Ca₃PbFe₁₂Ti₁₆O₄₈ [R3] by r2SCAN+U → formation energy from the elements -2.72 eV atom⁻¹
Ca₂₄Hf₃NbO₃₂ [P4/mmm] by r2SCAN → formation energy from the elements -3.30 eV atom⁻¹